Relaxed structures from a DFT study of an O vacancy holding one H in amorphous Sn-Zn oxide (Sn:Zn = 1:2)

They can include metastable forms and reference structures, such as a clean host or a free molecule. Learned potentials proposed many of the starting structures, and made any amorphous part.

A periodic cell (HO87Sn22Zn44, charge +1), relaxed in r2SCAN:
154
Lattice="12.6214 0 0 0 12.6214 0 0 0 12.6214" pbc="T T T"
Sn 7.559 2.352 0.154
Zn 8.218 5.686 0.2
Zn 11.976 2.088 0.284
O 3.773 3.44 0.381
Zn 1.838 3.528 0.61
O 1.234 5.362 0.605
O 11.761 6.898 0.605
Sn 4.98 8.776 0.591
Zn 5.295 0.389 0.829
Zn 10.934 8.645 0.774
O 3.326 9.794 0.841
Zn 10.085 0.119 0.904
O 9.295 11.016 0.949
O 11.142 3.687 0.974
O 8.227 4.044 1.084
O 4.539 6.899 1.212
O 7.562 7.161 1.185
Zn 1.502 9.078 1.157
Zn 0.363 11.652 1.404
O 8.925 1.58 1.532
Zn 2.691 6.315 1.54
Zn 12.104 5.281 1.643
O 11.788 0.581 1.692
O 6.051 2.18 1.671
O 12.356 9.765 1.789
Sn 4.64 3.574 2.174
O 0.994 2.824 2.268
Sn 9.688 3.377 2.342
O 5.798 8.948 2.445
O 4.753 12.179 2.437
O 1.85 7.741 2.546
O 10.07 8.456 2.522
O 3.14 4.863 2.709
O 5.975 4.913 2.782
Zn 8.828 7.051 2.757
Zn 9.051 10.968 2.803
O 1.448 12.517 2.813
Sn 5.724 6.929 2.879
Zn 7.205 1.491 3.118
Zn 3.332 0.522 3.232
O 9.958 5.379 3.168
Zn 5.11 10.537 3.294
Sn 12.618 1.325 3.392
O 7.663 12.146 3.359
O 0.162 5.286 3.547
O 3.697 2.457 3.579
Sn 11.559 9.199 3.649
O 10.934 2.454 3.743
Sn 1.779 3.902 3.798
O 8.298 3.078 3.865
O 10.468 10.78 4.038
O 7.368 6.805 4.057
O 3.361 10.087 4.198
O 4.272 7.099 4.303
Sn 2.529 8.294 4.311
Zn 1.506 11.245 4.322
Zn 7.146 4.573 4.404
O 0.716 9.47 4.524
Sn 11.243 5.794 4.651
O 1.06 2.32 4.806
O 6.2 1.328 4.926
O 12.55 0.026 5.127
O 10.936 7.747 5.088
O 2.903 12.563 5.135
Zn 9.6 2.271 5.151
O 5.969 10.686 5.311
Sn 7.236 12.325 5.273
Zn 4.616 2.349 5.411
O 5.479 4.19 5.511
O 2.248 4.769 5.497
Zn 3.965 5.598 5.522
Zn 10.803 11.82 5.622
O 9.202 0.381 5.702
Zn 3.962 11.093 5.819
Zn 7.479 7.307 5.936
O 2.476 7.904 6.232
Sn 1.524 0.973 6.295
O 7.795 5.347 6.308
O 11.024 5.036 6.404
O 8.496 8.9 6.567
O 3.151 2.215 6.767
O 11.159 10.365 6.911
O 9.499 2.8 7.006
Zn 1.678 3.752 7.042
O 5.986 8.06 6.98
Sn 10.427 8.475 7.164
Sn 6.688 9.901 7.192
O 7.342 11.861 7.214
Zn 4.109 8.214 7.257
Sn 6.136 4.555 7.422
O 1.616 11.912 7.405
O 0.509 2.246 7.482
O 4.405 5.608 7.506
O 4.161 10.269 7.526
Zn 8.88 0.906 7.584
Sn 9.358 4.762 7.598
O 12.177 7.641 7.666
Zn 1.354 8.221 7.81
Zn 0.088 10.808 7.811
Zn 11.358 2.453 8.045
O 5.83 2.742 8.115
O 9.642 6.713 8.246
Zn 4.121 1.942 8.422
O 1.412 5.114 8.36
Zn 12.188 5.822 8.52
O 10.565 0.781 8.717
O 7.702 4.532 8.8
O 3.041 7.709 8.834
Sn 2.943 11.302 8.893
O 4.424 0.104 8.992
O 10.854 4.175 8.984
O 1.299 9.896 9.027
Zn 6.336 12.331 8.984
O 6.677 10.338 9.148
Sn 3.12 5.718 9.168
O 9.846 9.126 9.171
H 8.947 9.511 9.156
O 7.795 1.001 9.263
Zn 7.089 2.81 9.664
O 1.692 0.054 10.011
O 3.427 2.873 10.044
O 4.865 5.327 10.107
O 11.746 6.709 10.272
Sn 9.692 7.231 10.277
Sn 9.523 0.669 10.39
Zn 6.073 6.671 10.502
Zn 5.552 9.727 10.482
O 3.63 10.329 10.539
O 7.671 7.57 10.627
Zn 10 3.976 10.705
Zn 2.931 8.328 10.72
Zn 10.571 10.302 10.829
O 9.017 11.444 10.805
O 2.231 6.209 10.895
Zn 0.34 9.877 10.851
Zn 12.588 12.295 10.964
Sn 2.585 1.452 11.096
O 9.054 2.426 11.258
Zn 4.651 3.835 11.332
O 4.841 8.06 11.297
O 6.484 3.325 11.42
O 9.411 5.594 11.383
O 11.104 0.674 11.721
Sn 0.468 6.596 11.761
O 9.824 8.66 11.809
O 1.253 8.478 11.86
O 1.033 2.295 11.961
Zn 3.005 11.239 12.224
O 3.686 0.413 12.338
O 6.9 0.471 12.339
O 6.487 9.898 12.343
O 1.05 11.285 12.296
Zn 7.939 8.533 12.389
Zn 7.799 11.398 12.39

A periodic cell (HO87Sn22Zn44, charge +1), relaxed in HSE06:
154
Lattice="12.6214 0 0 0 12.6214 0 0 0 12.6214" pbc="T T T"
Sn 7.557 2.355 0.165
Zn 8.229 5.671 0.193
Zn 11.982 2.087 0.298
O 3.786 3.437 0.399
Zn 1.852 3.532 0.622
O 1.248 5.367 0.583
O 11.781 6.886 0.593
Sn 4.991 8.768 0.581
Zn 5.278 0.415 0.839
Zn 10.94 8.618 0.777
O 3.347 9.785 0.829
Zn 10.082 0.133 0.901
O 11.138 3.682 0.991
O 9.281 11.035 0.967
O 8.233 4.037 1.087
O 4.551 6.904 1.211
O 7.577 7.158 1.163
Zn 1.51 9.077 1.159
Zn 0.351 11.651 1.417
O 8.925 1.593 1.532
Zn 12.119 5.269 1.632
Zn 2.699 6.312 1.553
O 11.786 0.586 1.704
O 6.053 2.197 1.683
O 12.361 9.759 1.799
Sn 4.635 3.572 2.186
O 0.989 2.832 2.279
Sn 9.687 3.372 2.346
O 5.796 8.94 2.432
O 10.106 8.418 2.531
O 4.755 12.193 2.453
O 1.873 7.748 2.552
O 3.122 4.841 2.704
Zn 8.817 7.049 2.744
O 5.95 4.92 2.785
Zn 9.046 10.979 2.817
O 1.435 12.523 2.824
Sn 5.71 6.93 2.88
Zn 7.199 1.494 3.13
Zn 3.32 0.519 3.248
O 9.951 5.372 3.17
Zn 5.097 10.533 3.271
Sn 12.617 1.331 3.393
O 7.668 12.156 3.39
O 3.707 2.455 3.58
O 0.155 5.286 3.554
Sn 11.568 9.193 3.645
O 10.935 2.451 3.734
Sn 1.765 3.907 3.801
O 8.303 3.08 3.863
O 7.352 6.81 4.041
O 10.468 10.752 4.042
O 3.375 10.083 4.202
O 4.264 7.095 4.287
Sn 2.539 8.305 4.306
Zn 1.487 11.256 4.34
Zn 7.139 4.573 4.394
O 0.723 9.467 4.506
Sn 11.231 5.801 4.632
O 1.072 2.313 4.794
O 6.207 1.327 4.957
O 12.539 0.042 5.121
Zn 9.606 2.274 5.149
O 10.97 7.745 5.087
O 2.877 12.553 5.151
O 5.991 10.703 5.348
Sn 7.245 12.339 5.291
Zn 4.609 2.357 5.414
O 5.483 4.19 5.516
O 2.256 4.757 5.489
Zn 3.962 5.609 5.54
Zn 10.802 11.802 5.616
O 9.208 0.387 5.704
Zn 3.978 11.099 5.816
Zn 7.469 7.293 5.927
O 2.488 7.893 6.21
Sn 1.511 0.98 6.293
O 7.789 5.346 6.313
O 10.985 5.043 6.366
O 8.527 8.871 6.567
O 3.142 2.201 6.773
O 5.989 8.099 6.949
O 11.157 10.348 6.921
O 9.503 2.809 7.005
Zn 1.69 3.748 7.044
Sn 10.454 8.458 7.165
Sn 6.77 9.891 7.168
O 7.401 11.842 7.211
Zn 4.111 8.275 7.256
Sn 6.144 4.54 7.412
O 1.567 11.96 7.441
O 0.493 2.257 7.453
O 4.436 5.604 7.519
O 4.067 10.284 7.524
Zn 8.899 0.918 7.589
Sn 9.36 4.766 7.588
O 12.19 7.628 7.666
Zn 1.366 8.236 7.785
Zn 0.05 10.849 7.865
Zn 11.354 2.46 8.047
O 5.815 2.752 8.124
O 9.659 6.705 8.249
Zn 4.113 1.932 8.433
O 1.443 5.106 8.368
Zn 12.209 5.818 8.543
O 10.562 0.794 8.742
O 7.706 4.518 8.775
O 3.055 7.713 8.819
Sn 2.918 11.313 8.887
Zn 6.334 12.32 8.949
O 4.418 0.087 8.969
O 10.85 4.185 8.972
O 1.295 9.898 9.017
H 8.95 9.464 9.14
O 6.645 10.322 9.105
Sn 3.134 5.741 9.16
O 9.851 9.103 9.161
O 7.792 0.997 9.259
Zn 7.083 2.807 9.666
O 1.692 0.051 10.035
O 3.431 2.833 10.072
O 4.841 5.334 10.127
O 11.752 6.703 10.285
Sn 9.704 7.22 10.274
Sn 9.507 0.676 10.397
Zn 6.065 6.68 10.499
Zn 5.535 9.745 10.473
O 3.616 10.337 10.524
O 7.687 7.551 10.606
Zn 9.988 3.973 10.688
Zn 2.931 8.333 10.707
Zn 0.354 9.879 10.847
Zn 10.544 10.308 10.806
O 9 11.465 10.813
O 2.215 6.236 10.864
Zn 12.571 12.298 10.98
Sn 2.576 1.438 11.117
O 9.04 2.424 11.255
Zn 4.651 3.821 11.334
O 4.843 8.069 11.294
O 6.487 3.318 11.429
O 9.419 5.593 11.372
O 11.085 0.686 11.726
Sn 0.479 6.604 11.759
O 9.839 8.649 11.795
O 1.254 8.478 11.864
O 1.043 2.291 11.978
Zn 2.993 11.227 12.213
O 3.677 0.404 12.34
O 6.488 9.885 12.333
O 1.041 11.288 12.309
O 6.901 0.483 12.369
Zn 7.944 8.518 12.36
Zn 7.786 11.404 12.406

A periodic cell (HO87Sn22Zn44, charge +1), relaxed in r2SCAN:
154
Lattice="12.6214 0 0 0 12.6214 0 0 0 12.6214" pbc="T T T"
Sn 7.549 2.313 0.148
Zn 8.144 5.656 0.113
O 3.654 3.214 0.19
Zn 11.968 2.039 0.53
O 1.105 5.394 0.47
Zn 1.698 3.573 0.577
O 11.649 6.998 0.603
Sn 4.861 8.817 0.588
Zn 10.745 8.758 0.722
Zn 5.386 0.254 0.837
O 3.201 9.827 0.865
O 11.06 3.673 0.962
O 8.193 4.031 1.033
O 9.325 10.903 1.045
O 4.419 6.904 1.135
O 7.484 7.111 1.126
Zn 1.431 9.013 1.172
Zn 0.206 11.597 1.389
Zn 11.983 5.327 1.544
Zn 2.575 6.328 1.488
O 6.018 2.135 1.638
O 8.769 1.611 1.707
O 11.551 0.473 1.78
O 12.281 9.705 1.757
Sn 4.554 3.459 2.045
Zn 9.641 12.55 1.99
O 0.891 2.689 2.188
Sn 9.622 3.413 2.36
O 2.961 4.675 2.379
O 5.747 8.896 2.405
O 4.763 12.179 2.45
O 1.764 7.69 2.576
O 9.878 8.523 2.563
O 5.84 4.843 2.672
Zn 8.757 6.975 2.697
Sn 5.659 6.866 2.76
Zn 8.891 10.274 2.847
O 1.357 12.448 2.769
O 9.963 5.406 3.091
Zn 3.271 0.444 3.2
Zn 7.147 1.523 3.186
Zn 5.098 10.513 3.28
O 7.955 11.961 3.333
Sn 12.54 1.238 3.42
O 0.142 5.178 3.416
O 3.664 2.409 3.531
Sn 11.587 9.161 3.629
O 10.872 2.435 3.725
Sn 1.745 3.815 3.707
O 8.253 3.158 3.895
O 10.511 10.768 3.942
O 7.274 6.732 3.999
O 3.318 10.071 4.136
O 4.226 7.002 4.189
Sn 2.545 8.271 4.315
Zn 1.526 11.191 4.309
Zn 7.043 4.606 4.357
O 0.727 9.431 4.533
Sn 11.288 5.716 4.578
O 1.02 2.288 4.752
O 6.306 1.191 4.944
O 11.1 7.666 4.989
O 12.498 0.019 5.132
Zn 9.534 2.245 5.13
O 5.848 10.761 5.077
O 2.834 12.528 5.126
Sn 7.302 12.085 5.237
Zn 4.67 2.271 5.365
O 2.223 4.764 5.363
O 5.439 4.15 5.471
Zn 3.916 5.631 5.553
Zn 10.786 11.735 5.583
O 9.207 0.34 5.673
Zn 4.051 11.101 5.783
Zn 7.412 7.334 5.867
O 2.682 7.869 6.235
Sn 1.491 0.975 6.279
O 11.007 4.984 6.322
O 7.763 5.357 6.281
O 8.75 8.738 6.322
O 3.14 2.22 6.687
O 11.192 10.32 6.887
O 9.503 2.765 6.979
Zn 1.694 3.776 6.956
Sn 10.587 8.387 7.121
O 7.581 11.503 7.182
O 6.293 8.182 7.261
Zn 4.358 8.43 7.329
O 0.493 2.309 7.413
Sn 6.138 4.543 7.367
Zn 8.93 0.859 7.524
Sn 9.352 4.728 7.534
O 4.441 5.636 7.484
O 3.849 10.311 7.483
O 1.444 12.047 7.53
O 12.336 7.609 7.63
Zn 1.504 8.339 7.741
Sn 7.656 9.559 7.898
Zn 11.359 2.458 8.009
Zn 12.608 10.861 7.957
O 5.775 2.746 8.065
O 9.712 6.648 8.169
O 1.439 5.127 8.284
Zn 4.049 1.955 8.385
Zn 12.219 5.817 8.541
O 10.58 0.789 8.74
Zn 6.317 12.259 8.714
O 4.467 0.113 8.805
O 7.711 4.468 8.751
O 3.169 7.801 8.806
O 10.845 4.157 8.948
O 9.506 9.092 8.905
Sn 2.896 11.405 8.875
O 7.77 0.973 9.134
Sn 3.092 5.821 9.113
O 1.281 9.94 9.076
O 6.67 10.446 9.36
Zn 7.028 2.759 9.585
O 3.469 2.924 10.013
O 1.956 0.28 10.054
O 4.781 5.424 10.128
O 11.623 6.716 10.231
Sn 9.566 7.255 10.154
Sn 9.427 0.66 10.332
Zn 5.918 6.835 10.427
O 7.552 7.646 10.47
Zn 10.402 10.166 10.456
Zn 9.905 3.981 10.62
Zn 5.415 9.9 10.574
O 3.537 10.436 10.555
Zn 2.792 8.455 10.652
O 2.072 6.384 10.76
Zn 0.157 10.026 10.825
O 9.043 11.465 10.852
Zn 0.31 0.218 10.986
O 9.255 5.6 11.247
Sn 2.83 1.613 11.308
O 9.08 2.38 11.284
Zn 4.699 3.904 11.255
O 4.72 8.169 11.291
O 6.471 3.242 11.375
O 11.156 0.627 11.664
Sn 0.339 6.727 11.709
O 9.689 8.645 11.709
O 1.126 8.596 11.855
O 0.989 2.097 11.993
Zn 2.83 11.256 12.229
O 0.862 11.401 12.217
H 10.947 12.467 12.206
Zn 7.8 8.508 12.282
O 3.746 0.315 12.421
O 6.983 0.415 12.363
O 6.424 9.931 12.408
Zn 7.892 11.332 12.452

A periodic cell (HO87Sn22Zn44, charge +1), relaxed in HSE06:
154
Lattice="12.6214 0 0 0 12.6214 0 0 0 12.6214" pbc="T T T"
Zn 8.154 5.646 0.106
Sn 7.546 2.324 0.156
O 3.668 3.208 0.213
O 1.124 5.39 0.448
Zn 11.973 2.04 0.541
Zn 1.719 3.566 0.586
O 11.674 6.977 0.595
Sn 4.867 8.807 0.585
Zn 10.759 8.716 0.725
Zn 5.362 0.292 0.835
O 3.217 9.814 0.845
O 11.058 3.668 0.978
O 8.2 4.029 1.037
O 4.435 6.903 1.136
O 7.496 7.105 1.119
O 9.296 10.932 1.06
Zn 1.437 9.012 1.172
Zn 0.194 11.595 1.398
Zn 12.009 5.308 1.538
Zn 2.589 6.317 1.497
O 6.021 2.156 1.647
O 8.771 1.63 1.698
O 11.553 0.478 1.791
O 12.283 9.696 1.768
Zn 9.638 12.575 1.988
Sn 4.551 3.461 2.056
O 0.884 2.693 2.197
Sn 9.622 3.414 2.363
O 2.949 4.658 2.385
O 5.739 8.888 2.395
O 4.752 12.188 2.443
O 1.79 7.692 2.573
O 9.892 8.52 2.562
O 5.819 4.852 2.676
Zn 8.752 6.98 2.695
Sn 5.652 6.869 2.763
O 1.342 12.453 2.778
Zn 8.91 10.29 2.852
O 9.958 5.401 3.096
Zn 3.26 0.444 3.207
Zn 7.149 1.523 3.19
Zn 5.097 10.52 3.269
Sn 12.539 1.24 3.425
O 0.136 5.173 3.431
O 7.972 11.986 3.362
O 3.67 2.411 3.529
Sn 11.589 9.156 3.628
O 10.869 2.424 3.716
Sn 1.734 3.813 3.71
O 8.258 3.162 3.889
O 7.263 6.735 3.991
O 10.514 10.744 3.964
O 3.318 10.068 4.13
O 4.223 7.005 4.179
Sn 2.551 8.278 4.303
Zn 1.52 11.19 4.311
Zn 7.04 4.607 4.352
O 0.731 9.423 4.508
Sn 11.278 5.729 4.565
O 1.033 2.277 4.742
O 6.313 1.195 4.959
O 11.121 7.666 4.972
O 12.486 0.036 5.133
Zn 9.535 2.242 5.127
O 5.851 10.789 5.06
O 2.815 12.523 5.132
Sn 7.301 12.099 5.245
Zn 4.664 2.28 5.365
O 2.235 4.744 5.356
O 5.448 4.15 5.479
Zn 3.912 5.64 5.559
Zn 10.784 11.727 5.594
O 9.199 0.342 5.699
Zn 4.055 11.106 5.771
Zn 7.42 7.33 5.866
O 2.681 7.86 6.209
Sn 1.482 0.971 6.276
O 10.97 5.007 6.295
O 7.758 5.362 6.292
O 8.769 8.723 6.334
O 3.135 2.198 6.694
O 11.195 10.314 6.91
O 9.511 2.79 6.971
Zn 1.706 3.764 6.956
Sn 10.589 8.393 7.143
O 6.301 8.203 7.244
O 7.568 11.476 7.165
Zn 4.36 8.443 7.318
O 0.486 2.307 7.389
Sn 6.144 4.537 7.36
Zn 8.934 0.908 7.533
Sn 9.354 4.743 7.531
O 4.463 5.634 7.492
O 3.822 10.313 7.464
O 1.432 12.064 7.544
O 12.329 7.611 7.625
Zn 1.508 8.345 7.717
Sn 7.661 9.556 7.882
Zn 11.361 2.474 8.01
Zn 12.589 10.888 8.006
O 5.768 2.763 8.077
O 9.719 6.649 8.187
O 1.461 5.118 8.287
Zn 4.057 1.934 8.387
Zn 12.235 5.828 8.556
O 7.715 4.461 8.73
Zn 6.323 12.238 8.711
O 4.465 0.088 8.789
O 10.57 0.817 8.759
O 3.18 7.795 8.788
O 10.843 4.171 8.938
O 9.486 9.083 8.902
Sn 2.89 11.398 8.862
O 7.767 0.971 9.134
Sn 3.099 5.832 9.104
O 1.299 9.932 9.059
O 6.672 10.419 9.343
Zn 7.027 2.764 9.591
O 3.474 2.881 10.031
O 1.945 0.254 10.064
O 4.749 5.42 10.144
O 11.631 6.724 10.242
Sn 9.571 7.251 10.161
Sn 9.417 0.673 10.335
Zn 5.901 6.828 10.44
Zn 10.383 10.182 10.445
O 7.561 7.598 10.491
O 3.54 10.435 10.534
Zn 9.908 3.982 10.612
Zn 2.796 8.456 10.634
Zn 5.42 9.903 10.579
O 2.055 6.398 10.727
Zn 0.172 10.013 10.819
O 9.035 11.492 10.861
Zn 0.291 0.187 10.994
Sn 2.804 1.588 11.302
O 9.065 2.383 11.275
Zn 4.691 3.881 11.257
O 9.284 5.603 11.252
O 4.72 8.17 11.296
O 6.478 3.252 11.386
O 11.143 0.641 11.666
Sn 0.351 6.726 11.705
O 9.7 8.641 11.702
O 1.129 8.586 11.857
O 0.994 2.097 11.999
Zn 2.833 11.244 12.213
O 0.865 11.393 12.232
H 10.921 12.492 12.21
Zn 7.806 8.494 12.278
O 3.736 0.313 12.402
O 6.977 0.438 12.379
O 6.425 9.915 12.408
Zn 7.874 11.349 12.456

A periodic cell (HO87Sn22Zn44, charge +1), relaxed in r2SCAN:
154
Lattice="12.6214 0 0 0 12.6214 0 0 0 12.6214" pbc="T T T"
Sn 7.534 2.358 0.168
Zn 8.261 5.702 0.176
Zn 11.944 2.103 0.312
O 3.745 3.381 0.368
O 11.643 6.847 0.516
Zn 1.81 3.563 0.627
O 1.229 5.414 0.573
Zn 10.833 8.638 0.733
Sn 4.864 8.832 0.655
Zn 10.063 0.08 0.831
Zn 5.269 0.394 0.811
O 3.211 9.852 0.898
O 11.109 3.699 0.988
O 9.255 10.981 0.968
O 8.223 4.062 1.067
O 4.497 6.912 1.207
O 7.563 7.145 1.199
Zn 1.45 9.057 1.222
Zn 0.289 11.63 1.407
O 8.95 1.577 1.451
Zn 12.091 5.274 1.606
Zn 2.666 6.335 1.578
O 11.739 0.576 1.682
O 6.057 2.168 1.714
O 12.3 9.744 1.773
Sn 4.628 3.549 2.165
O 0.982 2.789 2.256
Sn 9.649 3.339 2.342
O 4.715 12.215 2.412
O 10.161 8.281 2.535
O 5.743 8.948 2.462
O 3.108 4.818 2.649
O 1.803 7.719 2.606
O 5.952 4.906 2.766
Sn 5.715 6.925 2.85
Zn 8.8 7.008 2.79
Zn 9.051 11.049 2.823
O 1.396 12.488 2.807
Zn 3.281 0.498 3.246
O 9.894 5.317 3.24
Zn 7.073 1.435 3.252
Zn 5.115 10.594 3.314
Sn 12.576 1.301 3.39
O 7.671 12.168 3.432
O 0.163 5.234 3.494
O 3.699 2.442 3.6
Sn 11.575 9.146 3.648
O 10.893 2.434 3.743
O 8.238 3.025 3.849
Sn 1.794 3.854 3.786
O 10.442 10.697 4.049
O 7.326 6.806 4.073
O 3.298 10.105 4.153
O 4.282 7.08 4.286
Zn 1.51 11.206 4.316
Zn 7.124 4.56 4.391
Sn 2.556 8.298 4.351
Sn 11.269 5.733 4.617
O 0.703 9.441 4.559
O 1.028 2.307 4.796
O 12.481 0.033 5.117
O 6.246 1.237 5.12
Zn 9.521 2.161 5.109
O 11.102 7.673 5.135
O 5.79 10.756 5.153
O 2.829 12.544 5.156
Zn 4.642 2.289 5.437
Sn 7.196 12.121 5.369
O 5.47 4.16 5.511
O 2.251 4.777 5.46
Zn 3.963 5.623 5.547
Zn 10.794 11.745 5.629
O 9.177 0.301 5.727
Zn 3.99 11.096 5.828
Zn 7.399 7.361 5.923
Sn 1.459 0.953 6.289
O 7.799 5.339 6.287
O 2.648 7.91 6.276
O 11.11 5.059 6.433
O 8.716 8.775 6.393
O 3.136 2.184 6.754
O 11.185 10.3 6.932
O 9.537 2.783 6.956
Zn 1.782 3.699 7.006
Sn 10.554 8.386 7.148
O 6.286 8.18 7.333
O 7.522 11.529 7.279
Sn 6.154 4.545 7.404
Zn 4.354 8.428 7.363
O 0.499 2.283 7.461
O 4.471 5.661 7.501
O 3.848 10.312 7.541
O 1.441 11.984 7.498
Zn 8.894 0.871 7.56
Sn 9.351 4.725 7.559
Zn 1.509 8.348 7.78
O 12.298 7.603 7.859
Zn 11.35 2.413 8.015
Sn 7.621 9.591 7.951
Zn 12.584 10.871 8.001
Zn 12.231 5.571 8.133
O 5.782 2.778 8.159
O 9.681 6.663 8.208
O 1.476 5.091 8.276
Zn 4.083 1.949 8.432
O 10.568 0.758 8.721
O 7.731 4.495 8.784
O 3.172 7.788 8.847
O 10.882 4.174 8.946
Sn 2.845 11.377 8.91
Zn 6.289 12.291 8.863
O 4.399 0.115 8.955
O 9.479 9.113 8.972
Sn 3.12 5.802 9.11
O 1.245 9.894 9.101
O 7.763 0.991 9.168
H 12.034 7.422 9.411
O 6.634 10.446 9.43
Zn 7.064 2.791 9.677
O 1.672 0.158 10.032
O 3.404 2.899 10.043
O 4.763 5.369 10.164
O 11.658 7.001 10.249
Sn 9.463 7.333 10.176
Sn 9.467 0.706 10.366
Zn 9.922 4.027 10.623
Zn 5.875 6.778 10.557
O 7.495 7.63 10.617
Zn 5.379 9.848 10.609
Zn 10.383 10.251 10.576
O 3.505 10.425 10.589
O 2.071 6.324 10.746
Zn 2.802 8.445 10.687
O 8.966 11.508 10.837
Zn 0.176 9.953 10.885
Zn 12.58 12.481 10.942
Sn 2.58 1.523 11.15
O 8.977 2.478 11.177
Zn 4.628 3.842 11.328
O 9.382 5.675 11.285
O 6.45 3.326 11.432
O 4.684 8.148 11.363
O 11.049 0.729 11.7
Sn 0.433 6.665 11.768
O 9.701 8.685 11.756
O 1.155 8.55 11.9
O 0.984 2.343 11.96
O 0.901 11.341 12.249
O 6.868 0.488 12.326
Zn 2.862 11.284 12.272
O 3.62 0.425 12.381
Zn 7.834 8.56 12.421
O 6.401 9.931 12.436
Zn 7.75 11.402 12.402

A periodic cell (HO87Sn22Zn44, charge +1), relaxed in HSE06:
154
Lattice="12.6214 0 0 0 12.6214 0 0 0 12.6214" pbc="T T T"
Sn 7.529 2.369 0.18
Zn 8.28 5.693 0.169
Zn 11.95 2.103 0.317
O 3.766 3.396 0.396
O 11.661 6.825 0.5
Zn 1.834 3.564 0.636
O 1.248 5.42 0.554
Zn 10.845 8.6 0.736
Sn 4.872 8.828 0.656
Zn 10.06 0.102 0.83
Zn 5.237 0.434 0.807
O 3.228 9.845 0.879
O 11.11 3.694 1.01
O 9.238 11.013 0.987
O 8.232 4.062 1.072
O 4.512 6.921 1.217
O 7.587 7.145 1.187
Zn 1.461 9.059 1.226
O 8.948 1.596 1.447
Zn 0.278 11.632 1.41
Zn 12.116 5.258 1.6
Zn 2.678 6.328 1.591
O 11.741 0.581 1.689
O 6.06 2.192 1.727
O 12.306 9.738 1.784
Sn 4.629 3.558 2.183
O 0.98 2.797 2.265
Sn 9.651 3.337 2.346
O 4.708 12.23 2.409
O 10.198 8.245 2.545
O 5.74 8.945 2.457
O 1.828 7.724 2.609
O 3.097 4.806 2.658
O 5.934 4.922 2.78
Zn 8.796 7.008 2.785
Zn 9.046 11.053 2.838
O 1.383 12.493 2.812
Sn 5.705 6.935 2.863
Zn 3.271 0.502 3.25
Zn 7.07 1.44 3.261
O 9.889 5.31 3.259
Zn 5.112 10.605 3.307
Sn 12.577 1.304 3.39
O 0.155 5.234 3.509
O 7.686 12.183 3.463
O 3.708 2.447 3.601
Sn 11.579 9.144 3.646
O 10.892 2.419 3.733
O 8.246 3.029 3.847
Sn 1.785 3.854 3.789
O 7.315 6.822 4.065
O 3.295 10.101 4.149
O 10.438 10.673 4.056
O 4.275 7.082 4.283
Sn 2.56 8.305 4.346
Zn 1.503 11.206 4.315
Zn 7.125 4.561 4.389
O 0.704 9.433 4.538
Sn 11.262 5.751 4.609
O 1.04 2.296 4.784
O 12.47 0.045 5.113
O 6.253 1.242 5.141
Zn 9.526 2.156 5.105
O 11.118 7.678 5.136
O 5.787 10.789 5.141
O 2.809 12.538 5.158
Zn 4.638 2.295 5.439
Sn 7.194 12.134 5.38
O 5.481 4.16 5.52
O 2.263 4.755 5.455
Zn 3.96 5.627 5.557
Zn 10.79 11.731 5.63
O 9.171 0.302 5.75
Zn 3.991 11.101 5.819
Zn 7.409 7.362 5.922
Sn 1.45 0.946 6.282
O 7.798 5.345 6.295
O 2.642 7.895 6.255
O 11.095 5.083 6.417
O 8.733 8.763 6.406
O 3.133 2.158 6.76
O 9.545 2.808 6.945
O 11.192 10.29 6.947
Zn 1.797 3.678 7.004
Sn 10.562 8.386 7.154
O 6.293 8.201 7.317
O 7.513 11.502 7.264
O 0.492 2.277 7.434
Sn 6.164 4.536 7.398
Zn 4.356 8.438 7.357
O 4.494 5.652 7.513
O 3.81 10.305 7.521
O 1.427 11.998 7.508
Zn 8.903 0.917 7.567
Sn 9.356 4.739 7.553
Zn 1.513 8.349 7.764
O 12.292 7.6 7.857
Sn 7.628 9.585 7.941
Zn 11.355 2.428 8.02
Zn 12.563 10.898 8.047
Zn 12.247 5.572 8.105
O 5.772 2.794 8.172
O 9.687 6.666 8.217
O 1.498 5.079 8.266
Zn 4.089 1.928 8.439
O 10.559 0.788 8.743
O 7.738 4.484 8.761
O 3.182 7.777 8.833
O 4.396 0.084 8.926
O 10.881 4.188 8.931
Sn 2.838 11.37 8.895
Zn 6.298 12.27 8.854
O 9.464 9.105 8.969
Sn 3.124 5.806 9.099
O 1.258 9.885 9.084
O 7.762 0.989 9.166
H 12.032 7.417 9.413
O 6.635 10.421 9.413
Zn 7.061 2.792 9.682
O 1.653 0.132 10.036
O 3.404 2.849 10.062
O 4.727 5.369 10.185
Sn 9.468 7.335 10.176
O 11.662 7.031 10.26
Sn 9.455 0.721 10.373
Zn 9.915 4.031 10.605
Zn 5.861 6.772 10.57
O 7.504 7.593 10.624
Zn 5.384 9.858 10.618
Zn 10.357 10.267 10.562
O 3.505 10.423 10.568
O 2.039 6.332 10.703
Zn 2.815 8.439 10.674
Zn 0.209 9.931 10.874
O 8.954 11.538 10.854
Zn 12.535 12.432 10.932
Sn 2.539 1.498 11.141
O 8.967 2.483 11.173
Zn 4.621 3.815 11.328
O 9.399 5.681 11.274
O 6.453 3.326 11.441
O 4.689 8.151 11.372
O 11.037 0.742 11.698
O 9.714 8.686 11.747
Sn 0.443 6.667 11.762
O 1.169 8.536 11.905
O 0.992 2.356 11.97
O 0.895 11.335 12.255
Zn 2.855 11.275 12.253
O 3.598 0.426 12.361
O 6.86 0.51 12.351
Zn 7.839 8.55 12.408
O 6.402 9.921 12.438
Zn 7.734 11.419 12.423
